First-principles data

Within r2SCAN+rVV10, Ga(PHS3)(SH) in P1 is found to have an effective mass of holes in a direction inclined at 24° to [111] of 1.5 m_e, an effective mass of holes in a direction inclined at 12° to [1−10] of 3.6 m_e and an effective mass of holes in a direction inclined at 10° to [11−1] of 6.5 m_e. C3H3O3F4 in C2/c was studied in r2SCAN+rVV10, where its hole eff. mass (29° from ab-plane normal) equals 2.0 m_e, its effective mass of holes in a direction inclined at 8° to [10−1] equals 24 m_e and its m_h* along b equals 41 m_e. Within r2SCAN+U, Sr5MnFe4O10 in Fmmm, no. 69 is found to have a m_h* along b of 0.41 m_e and a m_h* (∥ a) of 7.3 m_e. KNb3O6(SeO3)2 in Pbcm, no. 57 was studied in r2SCAN meta-GGA, where its m_h* (∥ a) equals 2.1 m_e, its m_h* along b equals 17 m_e and its c-axis hole effective mass equals 41 m_e.